First-principles data

Compound	Symmetry	Method	Result
Ti4ZnSiC2	P-6m2	PET-OMat-S (machine-learned potential)	average volume per atom 13.4 Å3/atom
trigonal MgPbSSe	No. 156	GLLB-SC	CBM effective mass 0.26 m_0